First-principles data

HSE06 run on tetragonal ScPt5P (No. 123), Va_Pt⁰ defect (12-fold site), 28-atom cell, from the pure elements (remark: doubtful: it includes the strain energy of another functional's geometry) finished: defect formation energy = 2.05 eV
LDA run on trigonal ZnC (No. 164), B_C defect, 1 in 18 finished: density of states within about 0.4 eV of the Fermi level = 0.144 states/eV per atom